Computed values

r2SCAN predicts that the (103) surface of Pd2AuH2 in I4/mmm (remark: on (103), nearest to Au and Pd) has a H2 dissociated-state energy with the fragments next to each other (r2SCAN meta-GGA) of 0.25 eV.
r2SCAN predicts that Zr3Co4Ge4 in Immm, no. 71 has a particle elongation (Gibbs–Wulff construction) of 1, a flatness of the equilibrium crystal habit of 1.19, a Wulff area ratio A_{hkl}/A_total for the dominant form of 48 %, an area-weighted mean surface energy from the Wulff construction of 1.752 J/m2, an energy of formation of a 5 nm nanocrystal of -0.380 eV/atom and a Wulff shape sphericity Ψ of 0.94.
r2SCAN+rVV10 gives the (2 1 0) surface of Nb3As in P42/n, no. 86 (remark: perhaps lowered by a distortion) an E_surf of 2.4 J/m2.
HSE06 gives LaZn3As3 in Pnma, no. 62 a calculated Eg^dir of 0.60 eV.